compound, space group, method, energy of formation [eV per atom]
Os2NBr8, "C2/m, No. 12", rev-vdW-DF2, -0.13
MnGeO4, "Cmmm, No. 65", r2SCAN+U, -1.88
In6Se2S5, "P-1, No. 2", r2SCAN, -0.62
intermetallic CuBe4, "P21/m, No. 11", r2SCAN, -0.05
SrGe5(P2Se6)3, "Pc, No. 7", r2SCAN+rVV10, -0.32
tungsten osmium nitride W2OsN, "P-6m2, No. 187", r2SCAN, -0.29
PbSn2GeTe4, "Cm, No. 8", r2SCAN+rVV10, -0.26
tin carbide SnC2, "Pa-3, No. 205", r2SCAN, 1.06